Computed values

Formula & Space group & Functional & Shear modulus (Hill average) [GPa] & Young's modulus (Hill average) [GPa] & Elastic constant C11 [GPa] & Elastic constant C12 [GPa] & Elastic constant C13 [GPa] & Elastic constant C33 [GPa] \\
\hline
CdHgSe2 & P-4m2 & PET-OMat-S (machine-learned potential) & 14.75 & 39.67 & 67.27 & 23.91 & 36.94 & 53.01 \\
Ta2CoSi2 & P4/mbm & PET-OMat-S (machine-learned potential) & 115.3 & 291.3 & 345.5 & 146.5 & 141.8 & 297.8 \\